| crystal | space group | case | theory | remark | result |
|---|---|---|---|---|---|
| Ge-doped monoclinic ZrO₂ (P21/c) with 12.5% of the cations substituted and the dopants clustered on neighboring sites | - | σ = 0, Zr₂₈Ge₄O₆₄ supercell | HSE06 on r²SCAN+rVV10 geometries | not checked against measurements; the monoclinic phase is strongly distorted | calculated E_gap (counting any defect levels) 5.19 eV |
| gas-phase reaction GaH2(OEt) → GaH3 + MeCHO | - | - | ωB97M-V//PBE0-D3(BJ) | not checked against measurements; the saddle lies below the separated products | enthalpy of activation at 298 K (one step) 121.9 kJ/mol; single-step barrier height in Gibbs free energy at 298 K and 1 bar 124 kJ/mol; single-step barrier height in Gibbs free energy at 500 K and 1 bar 125 kJ/mol; single-step barrier height in Gibbs free energy at 700 K and 1 bar 126 kJ/mol |
| ordered Hf₀.₅Zr₀.₅O₂ | Pc | point defect F_O, polar orthorhombic phase, Hf and Zr in alternate (001) planes, charge 0, spin 1/2, on the O site with 1 Hf and 2 Zr at a mean 2.11 Å, about C1 symmetry, nucleus: Hf with 7 O at 2.04 to 2.27 Å, 3.49 Å from the atom with the most spin | HSE06 hybrid DFT | hardly checked against measurements for such a metal; the isotropic part lacks core polarization | smallest-magnitude principal value of the ¹⁷⁷Hf hyperfine tensor 6.40 MHz; ¹⁷⁷Hf HFC principal value Aii (second largest in magnitude) 7.19 MHz; ¹⁷⁷Hf principal hyperfine coupling constant (largest in magnitude) 7.74 MHz |
| gas-phase ion-pair formation e⁻ + Rh(CO)(PMe3) → Rh(PMe3)⁻ + CO⁺ + e⁻ | - | - | PBE0-D3(BJ)//ωB97X-D3(BJ) | not checked against measurements | thermodynamic threshold (T = 0 K) 15.66 eV |
| gaseous B(CH2tBu)Cl2 | - | name: dichloro(neopentyl)borane | ωB97M-V without VV10//ωB97X-D3(BJ) | - | permanent dipole moment (PDM) 1.59 D |
| Ti(NMe2)4 adsorbed on amorphous InGaZnO4 with 6.9 OH per nm² | - | not dissociated, surface concentration 0.86E14 cm-2 | r²SCAN+rVV10 | not checked against measurements; one small patch, and a learned potential made the glass; the surface is metastable, as it has a lower form | binding energy to the surface (negative if bound) -2.31 eV |
| chlorine interstitial (Cl_i) in a-In-Ga-Zn-O with In:Ga:Zn = 1:2:1 | - | site where it relaxes to chloride at q = -1, with a Cl–Zn bond of 2.28 Å and a Cl–In bond of 2.94 Å, Fermi level at the CBM, referenced to ½Cl₂ | r2SCAN meta-GGA | a learned potential made the glass; not checked against measurements; one site in one model; includes a lasting rearrangement of the glass | formation energy of the defect in the -1 charge state -1.01 eV |
| amorphous In-Ga-Zn-O (In:Ga:Zn = 2:1:2) | - | In atom (bonded to 6 O; 3.09 Å from the defect) at interstitial H (charge -1; as H on metal; nearest metals Zn at 1.7 Å, In at 1.8 Å, In at 2.4 Å, In at 3.1 Å and Zn at 3.6 Å) | LAK on r²SCAN geometries | such values missed their lab check, which had only other elements; a learned potential made the glass; usually not the lowest form at this charge; the sign means little, as η is near 1 | ¹¹⁵In quadrupolar coupling constant C_Q 94 MHz |
| amorphous In-Ga-Zn-O (In:Ga:Zn = 1:1:4) | - | Zn atom (bonded to 5 O; to 4 O without the defect; 2.74 Å from the defect) at interstitial H (charge +1; as a hydroxyl; nearest metals Zn at 2.3 Å, Zn at 2.4 Å, Zn at 2.4 Å, Zn at 2.6 Å and Zn at 2.7 Å) | HSE06 on r²SCAN geometries | such values missed their lab check; a learned potential made the glass; includes a lasting rearrangement of the glass | C_Q (e²qQ/h) of ⁶⁷Zn 22.7 MHz |
| Si-Si cleavage step in aqueous HF₂⁻ etching of the silicon beneath the native oxide (modeled with the Si(OSiH₃)₂(SiH₃)-SiH₃ cluster) | - | extra explicit waters: 3, etchant: 1 M, mechanism: associative | ωB97M-V/C-PCM//B3LYP-D4 | this method missed its lab check | ΔGPC relative to isolated reactants (T = 25 °C) -117.8 kJ/mol |
| α-quartz SiO2 | P3221 | F on O's site next to F on O's site, charge +1, spin 1/2, about C1 symmetry, nucleus: O with 2 Si at 1.60 to 1.63 Å, 1.6 Å from the atom with the most spin | r²SCAN on HSE06 geometries | this charge is never the stable one | ¹⁷O nuclear quadrupole coupling e²Qq/h -5.62 MHz; N↑ − N↓ in the atom's Voronoi cell 0.031 electrons |
| clean Ru(0001) | - | surface Ru atom (bonded to 9 Ru, and to C of the adsorbate; level with the adsorbate-free surface's top heavy atom; one of 3 alike) beside intact adsorbed CH3, coverage = 0.99/nm2 | PBEsol ΔSCF on r²SCAN+rVV10 geometries | - | Ru 3d5/2 BE (vs. EF, one-point calibration to experiment) 279.80 eV; XPS chemical shift of Ru 3d5/2 from the substrate component -0.19 eV |
| reaction 1/2 [RhCl(CO)2]2(g) + 3/2 [Al(CH3)2Cl]2(g) + 2 H2(g) → RhAl(s) + 2 Al(CH3)Cl2(g) + 2 CO(g) + 4 CH4(g) | - | - | RPBE//rev-vdW-DF2 | this method missed its lab check, putting depositions too far uphill | ΔEel for the reaction -2.65 eV; Gibbs reaction energy at 200 °C, all gases at 1 bar each -5.10 eV; Gibbs reaction energy at 300 °C, all gases at 1 bar each -5.63 eV; Gibbs reaction energy at 400 °C, all gases at 1 bar each -6.14 eV |
| amorphous In-Ga-Zn-O (In:Ga:Zn = 5:1:3) | - | Zn atom (bonded to 5 O; 3.98 Å from the defect) at an O vacancy holding two H (charge +2; as one H on metal and a hydroxyl; the missing O was bonded to 3 In and 1 Zn; nearest metals In at 2.0 Å, In at 2.5 Å, In at 2.6 Å, Zn at 2.6 Å and In at 3.6 Å) | HSE06 on r²SCAN geometries | such values missed their lab check; a learned potential made the glass | C_Q (e²qQ/h) of ⁶⁷Zn 13.7 MHz |
| 3R-MoS₂ | - | point defect Na_Mo, μi = μi(pure element) for every species | HSE06 hybrid DFT | a hybrid suits this metal reservoir poorly; not checked against measurements | formation energy (EF = Eg/2) 5.65 eV; preferred defect charge q with the electron chemical potential at mid-gap -1 e; ΔEf(q = 0) with the Fermi energy at the VBM 6.23 eV; ΔEf(q = -1) with the Fermi energy at the VBM 6.32 eV; ΔEf(q = -2) with the Fermi energy at the VBM 7.07 eV; ΔEf(q = -3) with the Fermi energy at the VBM 8.31 eV |
| bare monoclinic ZrO2(-111) | - | C atom (bonded to 3 H and O) of intact adsorbed MeOH, coverage 0.75 per nm² | r²SCAN+rVV10 | - | smallest bond length d(C–H) 1.09 angstrom; longest C–H bond 1.10 angstrom; C–O bond length 1.43 angstrom; height z (z = 0 at the top heavy atom of the adsorbate-free surface) 1.8 angstrom |